Calculated properties

1. MoSi2-type PdZr2, r2SCAN structure: LAK ballistic conductance per area (across the (001) plane) 0.521 ×10¹⁵ S/m², ballistic conductance per area (across the (100) plane) 0.605 ×10¹⁵ S/m², ballistic conductance per area (across the (110) plane) 0.595 ×10¹⁵ S/m², ballistic conductance per area (across the (101) plane) 0.599 ×10¹⁵ S/m², ballistic conductance per area (across the (111) plane) 0.592 ×10¹⁵ S/m²
2. A15 Mo3Sn [Pm-3n]: r2SCAN + spin-orbit coupling (remark: not checked against measurements) ballistic conductance per area (across the (001) plane) 0.768 ×10¹⁵ S/m², ballistic conductance per area (across the (110) plane) 0.741 ×10¹⁵ S/m², ballistic conductance per area (across the (111) plane) 0.739 ×10¹⁵ S/m², ballistic conductance per area (mean over all planes) 0.750 ×10¹⁵ S/m²
3. Al4Zr2C5 [R-3m, #166], r2SCAN structure: LAK ballistic conductance per area (across the (0001) plane) 0.0939 ×10¹⁵ S/m², ballistic conductance per area (across the (10-10) plane) 0.200 ×10¹⁵ S/m², ballistic conductance per area (across the (11-20) plane) 0.202 ×10¹⁵ S/m², ballistic conductance per area (across the (10-11) plane) 0.200 ×10¹⁵ S/m²
4. BaPdSi3 [I4mm], r2SCAN structure: DFT-HSE06 ballistic conductance per area (across the (001) plane) 0.339 ×10¹⁵ S/m², ballistic conductance per area (across the (100) plane) 0.537 ×10¹⁵ S/m², ballistic conductance per area (across the (110) plane) 0.544 ×10¹⁵ S/m², ballistic conductance per area (across the (101) plane) 0.517 ×10¹⁵ S/m², ballistic conductance per area (across the (111) plane) 0.533 ×10¹⁵ S/m²
5. Mo6InS8 Chevrel phase, r2SCAN structure: DFT-r2SCAN ballistic conductance per area (across the (0001) plane) 0.234 ×10¹⁵ S/m², ballistic conductance per area (across the (10-10) plane) 0.161 ×10¹⁵ S/m², ballistic conductance per area (across the (11-20) plane) 0.159 ×10¹⁵ S/m², ballistic conductance per area (across the (10-11) plane) 0.196 ×10¹⁵ S/m²
6. Nb2C [Pnma], r2SCAN structure, axes b < c < a: LAK ballistic conductance per area (across the (001) plane) 0.224 ×10¹⁵ S/m², ballistic conductance per area (across the (100) plane) 0.183 ×10¹⁵ S/m², ballistic conductance per area (across the (010) plane) 0.183 ×10¹⁵ S/m², ballistic conductance per area (across the (110) plane) 0.184 ×10¹⁵ S/m², ballistic conductance per area (across the (101) plane) 0.219 ×10¹⁵ S/m², ballistic conductance per area (across the (011) plane) 0.196 ×10¹⁵ S/m²
7. Sn5Sr3 [Cmcm, #63], r2SCAN structure, axes b < a < c: DFT-HSE06 ballistic conductance per area (across the (001) plane) 0.256 ×10¹⁵ S/m², ballistic conductance per area (across the (100) plane) 0.176 ×10¹⁵ S/m², ballistic conductance per area (across the (010) plane) 0.238 ×10¹⁵ S/m², ballistic conductance per area (across the (110) plane) 0.236 ×10¹⁵ S/m², ballistic conductance per area (across the (101) plane) 0.212 ×10¹⁵ S/m², ballistic conductance per area (across the (011) plane) 0.252 ×10¹⁵ S/m²
8. Rh3Y2Ge [R-3m, #166], r2SCAN structure: DFT-r2SCAN ballistic conductance per area (across the (0001) plane) 0.753 ×10¹⁵ S/m², ballistic conductance per area (across the (10-10) plane) 0.438 ×10¹⁵ S/m², ballistic conductance per area (across the (11-20) plane) 0.423 ×10¹⁵ S/m², ballistic conductance per area (across the (10-11) plane) 0.495 ×10¹⁵ S/m²
9. CoSn-type InNi: r2SCAN + spin-orbit coupling (remark: not checked against measurements) ballistic conductance per area (across the (0001) plane) 0.913 ×10¹⁵ S/m², ballistic conductance per area (across the (10-10) plane) 0.320 ×10¹⁵ S/m², ballistic conductance per area (across the (11-20) plane) 0.323 ×10¹⁵ S/m², ballistic conductance per area (across the (10-11) plane) 0.707 ×10¹⁵ S/m², ballistic conductance per area (mean over all planes) 0.561 ×10¹⁵ S/m²
10. PbSr [Cmcm, #63], r2SCAN structure, axes c < a < b: r2SCAN + spin-orbit coupling ballistic conductance per area (across the (111) plane) 0.213 ×10¹⁵ S/m²
11. GeP3 [R-3m], r2SCAN structure: DFT-HSE06 ballistic conductance per area (across the (0001) plane) 0.401 ×10¹⁵ S/m², ballistic conductance per area (across the (10-10) plane) 0.289 ×10¹⁵ S/m², ballistic conductance per area (across the (11-20) plane) 0.298 ×10¹⁵ S/m², ballistic conductance per area (across the (10-11) plane) 0.324 ×10¹⁵ S/m²
12. PtSrGe [P213, #198], r2SCAN structure: r2SCAN + spin-orbit coupling ballistic conductance per area (across the (001) plane) 0.163 ×10¹⁵ S/m², ballistic conductance per area (across the (110) plane) 0.178 ×10¹⁵ S/m², ballistic conductance per area (across the (111) plane) 0.185 ×10¹⁵ S/m²